Computed values

With DD-PBE0 on HSE06 geometries, we obtain for a Sn_Si-F_i pair in c-Si (charge 0, spin 1/2, about Cs symmetry, nucleus: Sn with 1 F at 2.20 Å and 3 Si at 2.51 Å, part of the defect and with the most spin) (remark: this charge is never the stable one; probably depends on the cell's size) a spin-up minus spin-down electron count in the atom's Voronoi cell of 0.144 electrons.